* α-cristobalite SiO2(101) with 4.9 single silanols per nm², band of the rock of CH3 bonded to C (mixed with the Hf-N stretch of N bonded to two C and Hf; symmetric N-C stretch of CH2 bonded to C and N; the 5th highest in wavenumber of 7 such; one mode per cell) at the reacting site after the step O-H* + Hf(NEt2)4 → O-Hf(NEt2)3* + HNEt2, 1.6 nm² cell: rev-vdW-DF2 (remark: not checked against measurements; the product may have lower forms) IR intensity per cell with the field normal to the surface 4.4 km/mol
* clean, 2×1-reconstructed (001) face of silicon, band of the C-Si stretch of SiH3 bonded to C (mixed with the skeletal bend at C bonded to four Si; one mode per cell) at the reacting site after the step SiH4(g) → SiH3* + H* (at the two atoms of one dimer (bare Si and bare C)), 2.4 nm² cell: GGA-PBEsol (remark: not checked against measurements; another conformer than in r2SCAN+rVV10; the product may have lower forms) IR intensity per cell with the field normal to the surface 0.5 km/mol
* clean Ru(0001), band of the antisymmetric C-H stretch of CH3 bonded to Ru and Si (2 modes per cell) at the reacting site after the step SiHMe3 → SiMe3* + H*, 1.0 nm² cell: r²SCAN+rVV10 (remark: not checked against measurements; the product may have lower forms) IR intensity per cell with the field normal to the surface 0.1 km/mol
* β-Si3N4(0001) with 6.0 NH2 and 6.0 NH per nm², band of the scissor of NH2 bonded to Si (one mode per cell) at the reacting site before the step N-H* + N-HfCl3* → (N)2HfCl2* + HCl (earlier: HfCl4 binds at N-H and loses Cl as HCl), 1.5 nm² cell: r²SCAN+rVV10 (remark: not checked against measurements) IR intensity per cell with the field normal to the surface 25 km/mol
* a-InGaZnO4 terminated by OH at an areal density of 6.9 nm⁻², band of the skeletal bend at Al bonded to four O (the lower in wavenumber of 2 such; 4 modes per cell) at the reacting site after the step O-AlMe(OiPr)* + H2O → O-Al(OH)(OiPr)* + CH4 (earlier: AlMe2(OiPr) monomer binds at O-H and loses Me as CH4), 1.2 nm² cell: r²SCAN+rVV10 (remark: not checked against measurements; one small patch, and a learned potential made the glass; the product may have lower forms) IR intensity per cell with the field normal to the surface 27 km/mol
* hydroxylated (1-102) surface of α-Al2O3 at OH coverages of 4.1 nm⁻² (terminal) and 4.1 nm⁻² (bridging), band of the symmetric Si-C stretch of CH3 bonded to Si (one mode per cell) at the reacting site after the step O-H* + SiMe3(NMe2) → O-SiMe3* + HNMe2, 1.2 nm² cell: r²SCAN+rVV10 (remark: not checked against measurements; the product may have lower forms) IR intensity per cell with the field normal to the surface 1.6 km/mol
* OH-functionalized 4H-SiC(0001) with one group per top-layer Si atom, band of the Si-O stretch of OH bonded to Si (mixed with the rock of CH3 bonded to Si; 2 modes per cell) at the reacting site after the step O-H* + SiMe3(NMe2) → O-SiMe3* + HNMe2, 1.0 nm² cell: rev-vdW-DF2 (remark: not checked against measurements; an idealized termination; the product may have lower forms) IR intensity per cell with the field normal to the surface 20 km/mol